First-principles data

DFT (r2SCAN) run on monoclinic Ge₂Se₆Sn (C2/c) finished: formation energy = -0.30 eV/atom
SevenNet-0 (machine-learned potential) run on rhombohedral BiF₆Rh (R-3) finished: lowest zone-centre optic mode frequency (negative when imaginary) = 99.52 cm-1
SG4 run on trigonal As₂In₆N₃P (P31m) finished: density of electronic states g(E) within roughly 0.4 eV on either side of the Fermi level = 0.157 states/eV per atom
HSE06+D3 run on monoclinic H₃I₃Se₃TiZr₂ (Cm) finished: mass density = 5.917 g/cc, average distance from each atom to its closest neighbor = 2.379 Å, lattice constant a = 6.241 Å, lattice constant b = 10.81 Å, unit-cell parameter c = 7.379 Å, cell angle beta (conventional cell) = 106.4 deg